With r²SCAN, we obtain for LuYGa6 (No. 194) a shear modulus of 51 GPa and a Young's modulus of 126 GPa.
Calculations on LaRh6Ge4 (P-6m2) with r²SCAN yield a shear modulus of 82 GPa and a Young's modulus of 216 GPa.
Calculations on Nb3Se5Br7 (No. 11) with r2SCAN+rVV10 yield a shear modulus of 12 GPa and a Young's modulus of 31 GPa.
Calculations on ScHfSb (No. 129) with r2SCAN+rVV10 yield a shear modulus of 42 GPa and a Young's modulus of 110 GPa.
With r2SCAN+rVV10, we obtain for In6Se7 (No. 11) a shear modulus of 21 GPa and a Young's modulus of 55 GPa.
Calculations on BaAgO2 (No. 123) with PBEsol yield a shear modulus of 51 GPa and a Young's modulus of 130 GPa.
With r²SCAN, we obtain for LaRhCu (No. 74) a shear modulus of 26 GPa and a Young's modulus of 71 GPa.
Calculations on NaNi4P2 (No. 136) with r²SCAN yield a shear modulus of 70 GPa and a Young's modulus of 184 GPa.